Formula  Space group  System  Theory  Remark  Result  experiment
FeBiO3  R3m  under 4 GPa pressure  DFT-PBEsol  -  DOS near EF (about ±0.2 eV) 0.573 states/eV per atom; spin polarization around the Fermi energy -64.47 %; maximum atom-resolved spin moment 2.424 μ_B  FeBiO3 (R3c) at ambient pressure: ordered moment 3.8 μB (for Fe, approximate)
MnW4  R-3m  under 4.5 GPa pressure  DFT (LDA)  -  DOS near EF (about ±0.2 eV) 1.113 states/eV per atom  -
NbTiSi2  Pmm2  -  DFT (LDA)  -  DOS near EF (about ±0.2 eV) 0.590 states/eV per atom; average Fermi velocity 4.548 10⁵ m/s  -
B2 GaCo  Pm-3m  -  DFT-PBEsol  -  DOS near EF (about ±0.2 eV) 0.596 states/eV per atom; average Fermi velocity 2.655 10⁵ m/s  -
Pb2Rh  I4/mcm  -  DFT (LDA)  -  DOS near EF (about ±0.2 eV) 0.526 states/eV per atom  -
TiKS2  R-3m  +1.5% equibiaxial strain in (11-20)  DFT-PBE  -  DOS near EF (about ±0.2 eV) 0.442 states/eV per atom; average Fermi velocity 1.865 10⁵ m/s; spin polarization around the Fermi energy 65.92 %; maximum atom-resolved spin moment 0.784 μ_B; strain energy Es 3.135 meV/atom; mean biaxial stress (tension positive) 1.698 GPa  -
rock-salt CeS  -  -  DFT-PBE  doubtful  DOS near EF (about ±0.2 eV) 2.473 states/eV per atom  -
SnWTe4  P3m1  -  DFT (LDA)  -  DOS near EF (about ±0.2 eV) 0.526 states/eV per atom  -
rutile PdO2  -  -  DFT-PBEsol  -  DOS near EF (about ±0.2 eV) 0.870 states/eV per atom  -
ReWSSe3  -  freestanding sheet, strained +1.5% along both in-plane axes  WC  -  DOS near EF (about ±0.2 eV) 0.475 states/eV per atom; strain energy Es 5.174 meV/atom; mean normal membrane stress (tension positive) 1.654 N/m  -
VMo2Si6  Fmmm  +3% biaxial strain in the (100) plane  WC  -  DOS near EF (about ±0.2 eV) 0.363 states/eV per atom  -
BiNd2O2  I4/mmm  biaxially strained by +2% in the (001) plane, cell otherwise fixed  DFT-PBEsol  -  DOS near EF (about ±0.2 eV) 2.196 states/eV per atom; spin polarization around the Fermi energy 93.13 %; maximum atom-resolved spin moment 2.910 μ_B; strain energy Es 7.601 meV/atom; mean biaxial stress (tension positive) 3.105 GPa  -
SrPbRu2O6  I-42m  +1% biaxial strain in the (110) plane  r2SCAN+rVV10  -  DOS near EF (about ±0.2 eV) 0.298 states/eV per atom; spin polarization around the Fermi energy -71.19 %; maximum atom-resolved spin moment 1.417 μ_B  -
NiPS4  -  freestanding sheet  DFT-PBE  -  DOS near EF (about ±0.2 eV) 0.547 states/eV per atom  -
ReWS4  Cm  -  r2SCAN+D3(BJ)  -  DOS near EF (about ±0.2 eV) 0.450 states/eV per atom  -
PbSnGe2  P-4m2  biaxially strained by -1.5% in the (110) plane, cell otherwise fixed  PW91  doubtful  DOS near EF (about ±0.2 eV) 0.116 states/eV per atom  -